DFT results

formula; symmetry; case; method; remark; energy of substitution [eV]
TiW; R3; point defect Ta_W (12-fold site), 1 in 16; PET-OMat-S (machine-learned potential); -; 0.11
Ti₂IrNiCu₂Al₂; P-4m2; point defect Cd_Cu (site 1 of 2), 1 in 8; r²SCAN+rVV10; -; 1.33
selenium monosulfide; P2₁2₁2₁; point defect Cl_S (site 2 of 2), 1 in 16; LDA; doubtful: it includes the strain energy of another functional's geometry; 0.31
vanadyl molybdate; Cm; point defect Se_O (next to 1 Mo), 1 in 20; rev-vdW-DF2; doubtful: it includes the strain energy of another functional's geometry; 3.54
Sc₅Si₃; P6₃/mcm; point defect Bi_Si, 1 in 12; PET-OMat-S (machine-learned potential); -; 0.76
Mn₂FeSn₃; Cmmm; point defect Cd_Sn (site 1 of 2), 1 in 18; PBEsol; -; 1.22
Cu₂HgSiS₂Se₂; C2; vanadium replacing silicon, 1 in 4; r²SCAN+D3(BJ)-ATM; -; -0.44
LaAl; Cmcm; point defect Cd_Al (10-fold site), 1 in 16; HSE06; doubtful; 0.47
rutile-type ruthenium(IV) oxide; -; point defect Br_O, 1 in 16; PBEsol; -; 3.81
stannite copper cadmium tin selenide; -; point defect Ge_Se, 1 in 16; LDA; doubtful: it includes the strain energy of another functional's geometry; 1.90
La₂YLuO₆; P2₁/c; point defect Hf_Lu, 1 in 4; optB88-vdW; doubtful: it includes the strain energy of another functional's geometry; 1.52
Hf₃Zr₄TaN₈; R-3m; point defect Sc_Zr (site 1 of 2), 1 in 8; PET-OMAD-S (machine-learned potential); -; -0.72
Mg2Pd5P2; P4/mmm; Ag substituting for Pd (14-fold site), 1 in 20; r2SCAN; -; 0.70
cubic calcium metasilicate perovskite; -; point defect Ti_Ca, 1 in 8; r²SCAN+D3(BJ); -; 3.92
TiMo₃Te₈; Cm; point defect Cl_Te (site 1 of 4), 1 in 16; rVV10; -; -1.63
gray tin (tin); -; point defect Pd_Sn, 1 in 32; r2SCAN; doubtful; 0.80
Ba₂CuO₃; Immm; point defect Co_Cu, 1 in 5; PBEsol; -; -0.41
Pd₂NiAu; P4/mmm; point defect Hg_Au, 1 in 8; MACE-MPA-0 (machine-learned potential); -; -0.14
silver tetraiodozincate; Pmn2₁; point defect Fe_Zn, 1 in 4; SevenNet-0 (machine-learned potential); -; 1.43
Bi4As2S3; P-3m1; Se substituting for S (3-fold site), 1 in 12; SOGGA; doubtful: it includes the strain energy of another functional's geometry; -0.06
Si8CGe7; Pmm2; Sb substituting for Si (site 4 of 6), 1 in 16; HSE06; -; 0.85
NbReS₄; P-1; point defect Ta_Nb, 1 in 6; r²SCAN-L; doubtful: it includes the strain energy of another functional's geometry; -0.10
SrAg₂Si₂; I4/mmm; point defect Y_Sr, 1 in 5; r2SCAN; -; -0.50
BaWO4; C2/c; Ir substituting for W, 1 in 4; HSE06; -; 8.55